Simulation summary

| formula | symmetry | method | remark | net magnetic moment [μB per atom] |
|---|---|---|---|---|
| Ba2AuC2 | C2/m | PBE | - | 0.0 |
| SrLu2HfO6 | P2_1 | r2SCAN | - | 0.0 |
| LaLu3O6 | R3 | r2SCANh | - | 0.0 |
| Li4OI2 | P-6 | PBE | - | 0.0 |
| SiB2O5 | C2 | r2SCAN | - | 0.0 |
| Cs2MnI4 | P2_1/m | r2SCAN+U+rVV10 | - | 0.0 |
| Heusler ScPd2Al | - | r2SCAN | - | 0.0 |
| LiNiIn2 | Fm-3m | r2SCAN | - | 0.0 |
| Mg2Ni3Si-type Gd2Rh3Ga | - | r2SCAN | - | 2.4 |
| LiClO4 | I-4 | HSE06 | - | 0.0 |
| Ac4BiO4Br | C2/m | r2SCAN | - | 0.0 |
| Th(SeO3)2 | C2/c | r2SCAN+rVV10 | - | 0.0 |
| Lu5As3P | P4/nmm | r2SCAN | the magnetic order is undecided | 0.0 |
| La3RuSn6 | Cmcm | r2SCAN | - | 0.0 |
| LiAuO | I4/mmm | r2SCAN | - | 0.0 |
| RbNaAu2O4 | Cmmm | r2SCAN+rVV10 | - | 0.0 |
| LiAg3Ru2O6 | C2/m | PBE | - | 0.0 |
| Cs3Ag3P2 | R-3m | r2SCAN+rVV10 | - | 0.0 |
| PbBiO4 | Cmmm | r2SCAN | - | 0.0 |
| Hf3PtN | Pm-3m | PBE | - | 0.0 |
| BaCuFeO3 | C2/c | r2SCAN | the magnetic order is undecided | 0.0 |
| SrCdGe | Pnma | r2SCAN | - | 0.0 |
| CsCoF4 | P4/mmm | r2SCAN+U | - | 0.0 |
| ThOsCl | P-3m1 | r2SCAN+rVV10 | the magnetic order is undecided | 0.1 |
| CaMnSi | I4/mmm | r2SCAN | the magnetic order is undecided | 0.4 |
| FeAl3 | P4_2/mnm | PBE | - | 0.0 |
| Ir5Sn7 | I4mm | r2SCAN | - | 0.0 |
| Tl2AgGaF6 | R-3 | r2SCAN+rVV10 | - | 0.0 |
| K3CuC4 | P4_2/mcm | r2SCAN | - | 0.0 |
| Na2MgSiS4 | Pc | r2SCAN+rVV10 | - | 0.0 |
| Nd2LuO4I | P4/mmm | PBE | 4f moments left out | 0.0 |
| ilmenite-type KSbO3 | - | HSE06 | - | 0.0 |